Computed values

According to r²SCAN+D3(BJ), AuKH2 (R-3m, #166) has a formation enthalpy of -0.25 eV/atom.
At the r²SCAN level, GaCu2BSe4 (I-4, #82) shows a formation enthalpy of -0.37 eV/atom.